Calculated properties

With a collision-limit estimate on ωB97M(2)//PBE0-D3(BJ), we obtain for the gas-phase reaction PPh3 → PPh2 + Ph (remark: not checked against measurements) a log10 of an upper bound on the high-pressure rate constant in s⁻¹ (200 °C) of -18.1, a log10 of an upper bound on the high-pressure rate constant in s⁻¹ (300 °C) of -11.3 and a log10 of an upper bound on the high-pressure rate constant in s⁻¹ (400 °C) of -6.5.

With a collision-limit estimate on ωB97M-V//PBE0-D3(BJ), we obtain for the gas-phase reaction Ag(guan) → Ag + guan (guan: N,N'-diisopropyl-2-dimethylamidoguanidinato) (remark: not checked against measurements) a log10 of an upper bound on the high-pressure rate constant in s⁻¹ (200 °C) of -5.5, a log10 of an upper bound on the high-pressure rate constant in s⁻¹ (300 °C) of -1.6 and a log10 of an upper bound on the high-pressure rate constant in s⁻¹ (400 °C) of 1.1.

Calculations on the gas-phase reaction In(NMe2)3 → In(NMe2)2 + NMe2 with a collision-limit estimate on ωB97M(2)//PBE0-D3(BJ) (remark: not checked against measurements) yield a log10 of an upper bound on the high-pressure rate constant in s⁻¹ (200 °C) of -6.2, a log10 of an upper bound on the high-pressure rate constant in s⁻¹ (300 °C) of -1.6 and a log10 of an upper bound on the high-pressure rate constant in s⁻¹ (400 °C) of 1.6.

Calculations on the gas-phase reaction TaMe3 → TaMe2 + Me with a collision-limit estimate on CCSD(T)//PBE0-D3(BJ) (remark: not checked against measurements; a ground state's spin is unsure) yield a log10 of an upper bound on the high-pressure rate constant in s⁻¹ (200 °C) of -16.5, a log10 of an upper bound on the high-pressure rate constant in s⁻¹ (300 °C) of -10.6 and a log10 of an upper bound on the high-pressure rate constant in s⁻¹ (400 °C) of -6.5.

With a collision-limit estimate on ωB97M(2)//PBE0-D3(BJ), we obtain for the gas-phase reaction ReBr6 → ReBr5 + Br (remark: not checked against measurements; spin-orbit coupling is treated only roughly) a log10 of an upper bound on the high-pressure rate constant in s⁻¹ (200 °C) of 10.2, a log10 of an upper bound on the high-pressure rate constant in s⁻¹ (300 °C) of 11.3 and a log10 of an upper bound on the high-pressure rate constant in s⁻¹ (400 °C) of 12.1.

With a collision-limit estimate on CCSD(T)//PBE0-D3(BJ), we obtain for the gas-phase reaction ReH(CO)5 → Re(CO)5 + H (remark: not checked against measurements) a log10 of an upper bound on the high-pressure rate constant in s⁻¹ (200 °C) of -18.1, a log10 of an upper bound on the high-pressure rate constant in s⁻¹ (300 °C) of -12.0 and a log10 of an upper bound on the high-pressure rate constant in s⁻¹ (400 °C) of -7.8.

Calculations on the gas-phase reaction ReO3(OEt) → ReO3 + OEt with a collision-limit estimate on PBE0-D3(BJ) (remark: not checked against measurements) yield a log10 of an upper bound on the high-pressure rate constant in s⁻¹ (200 °C) of -23.9, a log10 of an upper bound on the high-pressure rate constant in s⁻¹ (300 °C) of -16.3 and a log10 of an upper bound on the high-pressure rate constant in s⁻¹ (400 °C) of -11.0.

Calculations on the gas-phase reaction NbEtF4 → NbF4 + Et with a collision-limit estimate on ωB97M-V//PBE0-D3(BJ) (remark: not checked against measurements) yield a log10 of an upper bound on the high-pressure rate constant in s⁻¹ (200 °C) of -3.8, a log10 of an upper bound on the high-pressure rate constant in s⁻¹ (300 °C) of 0.3 and a log10 of an upper bound on the high-pressure rate constant in s⁻¹ (400 °C) of 3.1.

With a collision-limit estimate on CCSD(T)//PBE0-D3(BJ), we obtain for the gas-phase reaction Hf(NMe2)3 → Hf(NMe2)2 + NMe2 (remark: not checked against measurements) a log10 of an upper bound on the high-pressure rate constant in s⁻¹ (200 °C) of -19.8, a log10 of an upper bound on the high-pressure rate constant in s⁻¹ (300 °C) of -13.1 and a log10 of an upper bound on the high-pressure rate constant in s⁻¹ (400 °C) of -8.3.

Calculations on the gas-phase reaction S(OMe)2 → S(OMe) + OMe with a collision-limit estimate on ωB97M-V//PBE0-D3(BJ) (remark: not checked against measurements) yield a log10 of an upper bound on the high-pressure rate constant in s⁻¹ (200 °C) of -10.1, a log10 of an upper bound on the high-pressure rate constant in s⁻¹ (300 °C) of -5.1 and a log10 of an upper bound on the high-pressure rate constant in s⁻¹ (400 °C) of -1.5.

Calculations on the gas-phase reaction IrCl(PF3)2 → Ir(PF3)2 + Cl with a collision-limit estimate on ωB97M(2)//PBE0-D3(BJ) (remark: not checked against measurements) yield a log10 of an upper bound on the high-pressure rate constant in s⁻¹ (200 °C) of -30.8, a log10 of an upper bound on the high-pressure rate constant in s⁻¹ (300 °C) of -22.3 and a log10 of an upper bound on the high-pressure rate constant in s⁻¹ (400 °C) of -16.3.

With a collision-limit estimate on PBE0-D3(BJ), we obtain for the gas-phase reaction NbO(NH2)3 → NbO(NH2)2 + NH2 (remark: not checked against measurements) a log10 of an upper bound on the high-pressure rate constant in s⁻¹ (200 °C) of -24.3, a log10 of an upper bound on the high-pressure rate constant in s⁻¹ (300 °C) of -17.0 and a log10 of an upper bound on the high-pressure rate constant in s⁻¹ (400 °C) of -11.9.

Calculations on the gas-phase reaction GeMe2(NMe2)2 → GeMe2(NMe2) + NMe2 with a collision-limit estimate on ωB97M-V//PBE0-D3(BJ) (remark: not checked against measurements) yield a log10 of an upper bound on the high-pressure rate constant in s⁻¹ (200 °C) of -13.4, a log10 of an upper bound on the high-pressure rate constant in s⁻¹ (300 °C) of -7.6 and a log10 of an upper bound on the high-pressure rate constant in s⁻¹ (400 °C) of -3.5.

Calculations on the gas-phase reaction GeH2(NHMe2) → GeH2 + HNMe2 with a collision-limit estimate on ωB97M(2)//PBE0-D3(BJ) (remark: not checked against measurements) yield a log10 of an upper bound on the high-pressure rate constant in s⁻¹ (200 °C) of 4.3, a log10 of an upper bound on the high-pressure rate constant in s⁻¹ (300 °C) of 6.6 and a log10 of an upper bound on the high-pressure rate constant in s⁻¹ (400 °C) of 8.2.

With a collision-limit estimate on r²SCAN-D4//PBE0-D3(BJ), we obtain for the gas-phase reaction YCl3(CO) → YCl3 + CO (remark: not checked against measurements) a log10 of an upper bound on the high-pressure rate constant in s⁻¹ (200 °C) of 9.9, a log10 of an upper bound on the high-pressure rate constant in s⁻¹ (300 °C) of 11.1 and a log10 of an upper bound on the high-pressure rate constant in s⁻¹ (400 °C) of 11.9.

Calculations on the gas-phase reaction TiCp2Et2 → TiCp2Et + Et with a collision-limit estimate on PBE0-D3(BJ) (remark: not checked against measurements) yield a log10 of an upper bound on the high-pressure rate constant in s⁻¹ (200 °C) of 5.2, a log10 of an upper bound on the high-pressure rate constant in s⁻¹ (300 °C) of 7.9 and a log10 of an upper bound on the high-pressure rate constant in s⁻¹ (400 °C) of 9.8.

With a collision-limit estimate on PBE0-D3(BJ), we obtain for the gas-phase reaction GeCl2(SMe2) → GeCl2 + Me2S (remark: not checked against measurements) a log10 of an upper bound on the high-pressure rate constant in s⁻¹ (200 °C) of 8.4, a log10 of an upper bound on the high-pressure rate constant in s⁻¹ (300 °C) of 10.0 and a log10 of an upper bound on the high-pressure rate constant in s⁻¹ (400 °C) of 11.1.

Calculations on the gas-phase reaction Ti(tBu)(NMe2)3 → Ti(NMe2)3 + tBu with a collision-limit estimate on ωB97M(2)//PBE0-D3(BJ) (remark: not checked against measurements) yield a log10 of an upper bound on the high-pressure rate constant in s⁻¹ (200 °C) of -5.5, a log10 of an upper bound on the high-pressure rate constant in s⁻¹ (300 °C) of -1.0 and a log10 of an upper bound on the high-pressure rate constant in s⁻¹ (400 °C) of 2.1.

With a collision-limit estimate on PBE0-D3(BJ), we obtain for the gas-phase reaction Zr(NHMe)4 → Zr(NHMe)3 + NHMe (remark: not checked against measurements) a log10 of an upper bound on the high-pressure rate constant in s⁻¹ (200 °C) of -21.2, a log10 of an upper bound on the high-pressure rate constant in s⁻¹ (300 °C) of -14.2 and a log10 of an upper bound on the high-pressure rate constant in s⁻¹ (400 °C) of -9.3.

Calculations on the gas-phase reaction InH2I → InH2 + I with a collision-limit estimate on ωB97M(2)//PBE0-D3(BJ) (remark: not checked against measurements) yield a log10 of an upper bound on the high-pressure rate constant in s⁻¹ (200 °C) of -17.3, a log10 of an upper bound on the high-pressure rate constant in s⁻¹ (300 °C) of -11.6 and a log10 of an upper bound on the high-pressure rate constant in s⁻¹ (400 °C) of -7.5.

With a collision-limit estimate on PBE0-D3(BJ), we obtain for the gas-phase reaction GeH2(SMe2) → GeH2 + Me2S (remark: not checked against measurements) a log10 of an upper bound on the high-pressure rate constant in s⁻¹ (200 °C) of 5.1, a log10 of an upper bound on the high-pressure rate constant in s⁻¹ (300 °C) of 7.1 and a log10 of an upper bound on the high-pressure rate constant in s⁻¹ (400 °C) of 8.5.

With a collision-limit estimate on ωB97M(2)//PBE0-D3(BJ), we obtain for the gas-phase reaction Si(NMe2)3(OiPr) → Si(NMe2)3 + OiPr (remark: not checked against measurements) a log10 of an upper bound on the high-pressure rate constant in s⁻¹ (200 °C) of -36.2, a log10 of an upper bound on the high-pressure rate constant in s⁻¹ (300 °C) of -26.2 and a log10 of an upper bound on the high-pressure rate constant in s⁻¹ (400 °C) of -19.2.

With a collision-limit estimate on ωB97M-V//PBE0-D3(BJ), we obtain for the gas-phase reaction RuO → Ru + O (remark: not checked against measurements; spin-orbit coupling is treated only roughly) a log10 of an upper bound on the high-pressure rate constant in s⁻¹ (200 °C) of -33.7, a log10 of an upper bound on the high-pressure rate constant in s⁻¹ (300 °C) of -25.1 and a log10 of an upper bound on the high-pressure rate constant in s⁻¹ (400 °C) of -19.0.

With a collision-limit estimate on r²SCAN-D4//PBE0-D3(BJ), we obtain for the gas-phase reaction ScCp2(NCO) → ScCp2 + NCO (remark: not checked against measurements) a log10 of an upper bound on the high-pressure rate constant in s⁻¹ (200 °C) of -34.3, a log10 of an upper bound on the high-pressure rate constant in s⁻¹ (300 °C) of -25.0 and a log10 of an upper bound on the high-pressure rate constant in s⁻¹ (400 °C) of -18.5.

With a collision-limit estimate on ωB97M-V//PBE0-D3(BJ), we obtain for the gas-phase reaction Rh(MeCp)(C4H6) → Rh(MeCp) + butadiene (C4H6: butadiene) (remark: not checked against measurements; unsure, as CCSD(T) disagrees) a log10 of an upper bound on the high-pressure rate constant in s⁻¹ (200 °C) of -13.3, a log10 of an upper bound on the high-pressure rate constant in s⁻¹ (300 °C) of -7.3 and a log10 of an upper bound on the high-pressure rate constant in s⁻¹ (400 °C) of -3.2.

Calculations on the gas-phase reaction GeH2Me2 → GeH2Me + Me with a collision-limit estimate on ωB97M(2)//PBE0-D3(BJ) (remark: not checked against measurements) yield a log10 of an upper bound on the high-pressure rate constant in s⁻¹ (200 °C) of -18.5, a log10 of an upper bound on the high-pressure rate constant in s⁻¹ (300 °C) of -12.0 and a log10 of an upper bound on the high-pressure rate constant in s⁻¹ (400 °C) of -7.5.

With a collision-limit estimate on ωB97M(2)//PBE0-D3(BJ), we obtain for the gas-phase reaction ZrCp2(OiPr)2 → ZrCp2(OiPr) + OiPr (remark: not checked against measurements) a log10 of an upper bound on the high-pressure rate constant in s⁻¹ (200 °C) of -24.3, a log10 of an upper bound on the high-pressure rate constant in s⁻¹ (300 °C) of -16.4 and a log10 of an upper bound on the high-pressure rate constant in s⁻¹ (400 °C) of -10.8.

With a collision-limit estimate on ωB97M-V//PBE0-D3(BJ), we obtain for the gas-phase reaction ScCp2(OiPr) → ScCp2 + OiPr (remark: not checked against measurements; unsure, as CCSD(T) disagrees) a log10 of an upper bound on the high-pressure rate constant in s⁻¹ (200 °C) of -28.3, a log10 of an upper bound on the high-pressure rate constant in s⁻¹ (300 °C) of -19.9 and a log10 of an upper bound on the high-pressure rate constant in s⁻¹ (400 °C) of -13.9.

With a collision-limit estimate on PBE0-D3(BJ), we obtain for the gas-phase reaction TiCpMe3 → TiCpMe2 + Me (remark: not checked against measurements) a log10 of an upper bound on the high-pressure rate constant in s⁻¹ (200 °C) of -6.7, a log10 of an upper bound on the high-pressure rate constant in s⁻¹ (300 °C) of -2.5 and a log10 of an upper bound on the high-pressure rate constant in s⁻¹ (400 °C) of 0.5.

Calculations on the gas-phase reaction CrO2(OtBu)2 → CrO2(OtBu) + OtBu with a collision-limit estimate on PBE0-D3(BJ) (remark: not checked against measurements) yield a log10 of an upper bound on the high-pressure rate constant in s⁻¹ (200 °C) of -10.4, a log10 of an upper bound on the high-pressure rate constant in s⁻¹ (300 °C) of -4.9 and a log10 of an upper bound on the high-pressure rate constant in s⁻¹ (400 °C) of -1.0.

With a collision-limit estimate on CCSD(T)//PBE0-D3(BJ), we obtain for the gas-phase reaction LaMe3 → LaMe2 + Me (remark: not checked against measurements) a log10 of an upper bound on the high-pressure rate constant in s⁻¹ (200 °C) of -10.8, a log10 of an upper bound on the high-pressure rate constant in s⁻¹ (300 °C) of -5.8 and a log10 of an upper bound on the high-pressure rate constant in s⁻¹ (400 °C) of -2.4.

With a collision-limit estimate on ωB97M(2)//PBE0-D3(BJ), we obtain for the gas-phase reaction V(SMe)4 → V(SMe)3 + SMe (remark: not checked against measurements) a log10 of an upper bound on the high-pressure rate constant in s⁻¹ (200 °C) of -12.7, a log10 of an upper bound on the high-pressure rate constant in s⁻¹ (300 °C) of -7.1 and a log10 of an upper bound on the high-pressure rate constant in s⁻¹ (400 °C) of -3.1.